NiPtCuAl in Pmmm / r2SCAN / calculated band gap: 0.00 eV
ScNbCo$_{2}$Bi$_{2}$ in I-42d / r2SCAN+rVV10 / calculated band gap: 1.07 eV
HgGaF$_{4}$ in P-1 / HSE06 / calculated band gap: 4.01 eV
Ac2ScAlO6 in Fm-3m / HSE06 / calculated band gap: 5.30 eV
Mg$_{3}$TeF$_{4}$ in P-4m2 / HSE06 / calculated band gap: 2.39 eV
water (H$_{2}$O) in Cmc2$_{1}$ / GW (G0W0@r2SCAN) / calculated band gap: 9.95 eV; vs experimental value: H2O (ice, P63/mmc): optical gap 7.4 eV (ultraviolet absorption edge)
Zn$_{2}$PCl in I-42d / DD-r2SCANH with spin-orbit coupling / calculated band gap: 3.51 eV
Na$_{4}$BN$_{2}$(N$_{3}$) in P2/m / HSE06 / calculated band gap: 3.05 eV